Computed values

[HISS] Zr5Ge3N (space group P63/mcm), neutral Zr-on-Ge antisite, 36-atom cell: DOS within ~0.4 eV of EF = 0.372 states/eV per atom
[PBEsol] LaYAgZn(110) surface (space group P4mm), 10.2 Å film: surface energy γ = 1.03 J/m2
[EAM (force field)] Au3Ag3Al2 (space group P-62m): mean atomic volume = 17.4 Å3/atom
[r2SCAN] Bi2S2Se(010) surface (space group Immm), 13.8 Å film: surface energy γ = 0.23 J/m2